Calculated properties

[r2SCAN] gallium antimonide (F-43m), perfect dislocation with an angle of 60° between Burgers vector and line direction, Burgers vector 1/2⟨110⟩, line along ⟨110⟩, glide plane (111), core structure: Ga core: glide set, with a 5/7 ring and a single period; Sb core: glide set, with a 5/7 ring and its core atoms paired along the line, dipole array with cores 21 Å apart (remark: not checked against measurements): d_min(Ga-Sb) at the Sb core = 2.59 Å, largest Ga–Sb bond distance at the Sb core = 2.88 Å, length of the shortest antimony-antimony bond at the Sb core = 2.86 Å, largest Sb–Sb bond distance at the Sb core = 3.11 Å